Calculated properties

PBEsol run on F at the Σ7 (0001) twist grain boundary in hcp Ru, 0.75 solute atoms per nm² (remark: the same calculation in r2SCAN missed its lab check) finished: ΔE_seg of the lowest-energy segregation site vs. the most stable bulk Ru site (negative = favourable) = -1.56 eV